Relaxed structures from a DFT study of a free-standing 0.71 nm thick (111) film of Ag (Fm-3m); 3 atomic layers, with 6.9 H atoms/nm² adsorbed in an ordered layer on the top face

They can include metastable forms, forms that only their symmetry keeps from distorting, and reference structures, such as a clean host or a free molecule. Many lattices were held, and may come from another functional.

A film (6 Ag and 1 H atoms), relaxed in PBEsol:
7
Lattice="4.3541 2.5138 0 -1.4514 2.5138 0 0 0 19.7" pbc="T T F"
Ag 0.001 1.45 7.628
Ag 1.468 3.977 7.626
Ag 0.014 3.118 9.886
Ag 2.912 3.124 9.959
Ag 1.462 2.275 12.214
Ag 2.88 4.776 12.313
H 0.004 1.44 13.114

A film (6 Ag and 1 H atoms), relaxed in PBEsol:
7
Lattice="4.3541 2.5138 0 -1.4514 2.5138 0 0 0 19.7" pbc="T T F"
Ag -0.032 1.713 7.5
Ag 2.863 1.708 7.494
Ag 1.411 0.88 9.771
Ag 2.855 3.393 9.81
Ag 4.29 2.546 12.104
Ag 1.404 2.557 12.16
H 1.394 0.869 12.993

A film (6 Ag and 1 H atoms), relaxed in r2SCAN:
7
Lattice="4.3541 2.5138 0 -1.4514 2.5138 0 0 0 19.7" pbc="T T F"
Ag 0.085 1.744 7.491
Ag 2.972 1.735 7.495
Ag 2.985 3.418 9.804
Ag 1.539 0.908 9.907
Ag 0.076 0.063 12.183
Ag 1.497 2.559 12.342
H 2.99 1.746 13.154
